{"compound": "RhRuReGe", "space_group": "#216", "method": "WC", "remark": "doubtful: it includes the strain energy of another functional's geometry", "ΔHf [eV per atom]": 0.32}
{"compound": "In₂Mg₂CaBa", "space_group": "#164", "method": "PET-OMat-S (machine-learned potential)", "volume per atom [A^3/atom]": 31.8}